{"formula": "amorphous InGaZnO4 (cooled at 3 K/ps)", "case": "Ga atom (bonded to 4 O; to 5 O without the defect; 3.31 Å from the defect) at an O vacancy holding one H (charge +1; as H on metal; the missing O was bonded to 1 In, 1 Ga and 2 Zn; nearest metals Zn at 1.7 Å, Zn at 1.8 Å, Ga at 2.1 Å, In at 3.0 Å and Zn at 3.2 Å)", "xc": "HSE06 on r2SCAN geometries", "remark": "such values missed their lab check; a learned potential made the glass; includes a lasting rearrangement of the glass", "⁷¹Ga quadrupole coupling constant (C_Q) [MHz]": 14.5}